Simulation summary

Crystal	Symmetry	Case	Functional	Result
Fe4La2AsPN2	Amm2	FM state	GGA-PBEsol	lattice parameter a 6.766 Å; unit cell dimension b 3.782 Å; unit-cell edge length c 10.57 Å; volumetric mass density 7.800 g/cm³; avg. NN distance rNN 2.051 Å
AlGa2P3	Cm	-1% isotropic strain within the (010) plane	r2SCAN meta-GGA	lattice parameter a 14.18 Å; unit cell dimension b 3.872 Å; unit-cell edge length c 9.107 Å; volumetric mass density 3.582 g/cm³; avg. NN distance rNN 2.346 Å; minimum distance from Al to its nearest neighbors 2.344 Å